SnZrS4 (Pmn21) by r2SCAN+rVV10 → average volume per atom 23 Å³ per atom
Al2Ba3F12 (Pnnm), S_F, at (x, y, z) = (0.04, 0.86, 0), Wyckoff 4g by r2SCAN with HSE06 band edges (remark: further charges may be stable) → 0–0 transition energy for hole capture starting from charge state -1 4.95 eV, relaxation energy for hole capture in charge state -1 1.29 eV, mean phonon energy E_ph for capture of a hole by the -1 charge state 34 meV, Huang–Rhys factor (lower bound) for hole capture in the -1 charge state 37.7, classical hole capture barrier from the configuration coordinate diagram (initial charge -1) 2.59 eV, peak emission energy E_em for hole capture at charge -1 (if radiative) 3.66 eV
AlGa3N4(011) slab (Pm), Ga2N2 termination above GaAlN2 and, on the other side, GaAlN2 termination above Ga2N2 by r2SCAN → average surface energy 1.99 J/m², energy of filled surface states above the top of the valence band 0.15 eV, bulk CBM minus lowest unoccupied surface-state energy 0.36 eV, average tensile surface stress (τ_11 + τ_22)/2 -1.5 N/m
AlGd2Ge2(100) slab (C2/c), half a layer of Al termination above Ge by r2SCAN → average surface stress (f_xx + f_yy)/2 (positive in tension) 0.6 N/m
palladium diselenide (P21/c), I_Se, in the growth regime where the defect forms most readily by r2SCAN+rVV10 with HSE06 band edges → defect formation energy at mid-gap 2.01 eV
V4SiSe4S4 (F-43m), (210) surface, ending in Se (out of VSe) over S (out of SeS2), V, SeS (out of SeS2), V (out of VSe) and Si, from the bulk band edges by HSE06 → E_vac − E_VBM 5.9 eV
Ag2HgGeTe2S2 (C2), Te vacancy, in the growth that favours it most by r2SCAN+rVV10 with HSE06 band edges → formation energy in the +2 charge state with the Fermi level at the valence band maximum 0.80 eV, formation energy in the 0 charge state with the Fermi level at the valence band maximum 1.36 eV
TiCr2Te4(100) slab (C2/m), half a layer of Ti termination above Te by r2SCAN+rVV10 → outward relaxation of surface Ti atoms relative to the slab center -0.28 angstrom
SnHf3O8 (P2), Al_Sn by HSE06 → E(-/0) - E_VBM 1.10 eV, E_CBM - E(-/0) 4.41 eV
BiSb3Te6(0001) slab (R-3m), 4 Te termination above BiSb3 by r2SCAN+rVV10 → E_surf 0.2 J/m²
magnesium imide(10-10) slab (P6/m), H termination above MgN, from the bulk band edges by HSE06 → CBM depth below vacuum 1.6 eV
calcium indate (Fd-3m), Ca_In by r2SCAN with HSE06 band edges (remark: further charges may be stable) → zero-phonon energy for electron capture at a centre of charge 0 2.62 eV, relaxation energy for electron capture in charge state 0 0.95 eV, average phonon energy for electron capture in charge state 0 47 meV, lower bound on the electron–phonon coupling strength (Huang–Rhys S) for electron capture at defect charge 0 20.2, classical barrier for electron capture by multiphonon emission at a center of charge 0 0.73 eV, emission maximum assuming radiative electron capture by a center of charge 0 1.67 eV
Eu4OBr6 (P63mc), Eu migration by the interstitial mechanism, charge: 2, path: the easiest by HSE06 on a learned potential's paths → migration energy ΔE_m 1.92 eV
Lu2MoO6 (I-42m), (101) surface, ending in LuO over O by r2SCAN → E_surf 0.9 J/m²
Ag2ZnSiS4 (Pmn21), Li on Zn's site, in the growth that favours it most by r2SCAN with HSE06 band edges (remark: further charges may be stable) → formation energy in the +1 charge state with the Fermi level at the valence band maximum 1.35 eV, formation energy in the -1 charge state with the Fermi level at the valence band maximum 0.93 eV
Bi2BaO4 (C2/m), K_Ba, in the growth regime where the defect forms most readily by r2SCAN+rVV10 with HSE06 band edges (remark: further charges may be stable) → defect formation energy at mid-gap 0.42 eV
zinc-blende BeS (F-43m), (211) surface, ending in half a plane of BeS over BeS, from the bulk band edges by r2SCAN → CBM depth below vacuum 2.8 eV
indium gallium zinc oxide (R3m), La_Zn by HSE06 (remark: further charges may be stable) → E(0/+) - E_VBM 3.00 eV, E_CBM - E(0/+) 0.03 eV
HfSc2N2(0001) slab (R-3m), Sc termination above N by r2SCAN → average surface stress (f_xx + f_yy)/2 (positive in tension) 0.1 N/m
MgBa4Si2N6(001) slab (Fddd), Ba termination above Ba and 2 N, from the bulk band edges by HSE06 (remark: The ionisation energy lies outside the usual range, so it may be wrong) → E_vac − E_VBM 1.5 eV
Ta3S5(001) slab (P1), S termination above S, Ta and S by r2SCAN → E_vac − E_F 5.1 eV
Sr7HfB6O18(31-42) slab (R-3), 2 O termination above O and BO, from the bulk band edges by HSE06 → CBM depth below vacuum 0.5 eV
Na2VO8P2(010) slab (P21/c), O termination above Na, from the bulk band edges by HSE06 → E_vac − E_VBM 6.7 eV
Cr3Si-type PtNb3(111) slab, half a layer of Pt termination above 3 Nb by r2SCAN → outward relaxation of surface Pt atoms relative to the slab center -0.39 angstrom